DFT results

formula; system; functional; remark; increase in s-electron count within the atomic sphere relative to the same atom without the defect
amorphous In-Ga-Zn oxide (In:Ga:Zn = 1:3:6); "Ga atom (with a share of the trapped electrons; neighbours O at 1.86, 1.91 and 1.93 Å; nearest metal Ga at 2.43 Å; 2.82 Å from the defect) at an O vacancy holding one H (charge -1; as H on metal; the missing O was bonded to 1 Ga and 3 Zn; nearest metals Zn at 1.9 Å, Zn at 2.0 Å, Ga at 2.1 Å, Zn at 2.7 Å and Ga at 2.8 Å)"; r2SCAN meta-GGA; "a learned potential made the glass; metals trap two of the electrons, and in HSE06 such forms are almost never as stable as charge +1"; 0.10
amorphous In-Ga oxide (In:Ga = 1:5); "Ga atom (with a share of the trapped electrons; neighbours O at 1.96, 1.97, 2.00 and 2.05 Å; nearest metal Ga at 2.50 Å; 1.79 Å from the defect) at an O vacancy (charge 0; the missing O was bonded to 3 Ga; nearest metals Ga at 1.4 Å, Ga at 1.8 Å, Ga at 2.2 Å, Ga at 3.4 Å and Ga at 3.4 Å)"; r2SCAN meta-GGA; a learned potential made the glass; 0.09